DFT results

intermetallic WV4 (I4/m), (001) in-plane biaxial strain of -1%; PBEsol+DMFT; max. long-lived d moment (PM state): 0.287 Bohr magnetons; maximum short-time (τ = 0) d-shell moment: 1.881 Bohr magnetons; QP mass enhancement: 1.276
intermetallic TiMnIrRu (P-43m); PBEsol+DMFT; max. long-lived d moment (PM state): 3.833 Bohr magnetons; maximum short-time (τ = 0) d-shell moment: 3.960 Bohr magnetons
intermetallic CoAg2Ni6Cu6 (Fmm2), external pressure of 4 GPa; PBEsol+DMFT; max. long-lived d moment (PM state): 1.512 Bohr magnetons; maximum short-time (τ = 0) d-shell moment: 1.797 Bohr magnetons; QP mass enhancement: 3.570
intermetallic CoCu (P3m1); PBEsol+DMFT; max. long-lived d moment (PM state): 0.769 Bohr magnetons; maximum short-time (τ = 0) d-shell moment: 1.595 Bohr magnetons; QP mass enhancement: 2.099